Simulation summary

PBE run on AgCuO4 (Imma, no. 74), +2% [010] uniaxial strain, lateral dimensions fixed finished: density of states within about 0.4 eV of the Fermi level = 0.720 states/eV per atom, spin polarisation near the Fermi level = -3.17 %, largest spin moment on one atom = 0.065 μB, energy relative to the unstrained cell = 1.807 meV/atom, uniaxial stress, positive in tension = 2.395 GPa
PBEsol run on Si2GeO6 (C222, no. 21), -2.4% (001) biaxial strain finished: lattice constant a = 5.019 Å, lattice constant b = 8.830 Å, lattice constant c = 5.835 Å, density = 2.887 g/cm³, mean distance to the nearest neighbour = 1.625 Å, shortest distance from Ge to its first shell of neighbours = 1.727 Å